Within HISS, interstitial O in amorphous InGaZnO4 (cooled at 3 K/ps) (at a site where it rests at charge 0 as a peroxide ion, with O bonded to Zn at 2.05 Å, In at 2.24 Å, In at 2.26 Å, and O bonded to In at 2.13 Å, In at 2.17 Å) (remark: a learned potential made the glass; not checked against measurements, and a related check on crystals missed; a single hole may be bound too weakly; one site in one model; includes a lasting rearrangement of the glass) is found to have an effective correlation energy U of -1.25 eV.
oxygen vacancy near the a-SiO2/a-InGaZnO4 interface (1.2 Å from interface 2 in a-InGaZnO4, coordinated by 3 In) was studied in TASK (remark: one site in one model; an unsure charge correction; the same calculation in HSE06 missed its lab check), where its effective correlation energy U for defect charge q = 0 equals 1.31 eV.
Within HISS, a peroxide defect (q = +2) formed by hole self-trapping in amorphous In-Ga oxide with In:Ga = 1:5 (on atoms within a few Å of an O site at the VBM, initial O–Ga bond lengths 1.84, 1.89 and 1.95 Å) (remark: a learned potential made the glass; not checked against measurements, and a related check on crystals missed; a single hole may be bound too weakly; one site in one model) is found to have an effective correlation energy U of -1.13 eV.
Within HISS, an O vacancy near the (1-100)-oriented 4H-SiC/SiO2 interface (4.6 Å from interface 2 in a-SiO2, coordinated by 2 Si) (remark: one site in one model; the same calculation in HSE06 missed its lab check) is found to have an effective correlation energy U for defect charge q = 0 of 1.24 eV and an effective correlation energy U for defect charge q = -1 of 0.54 eV.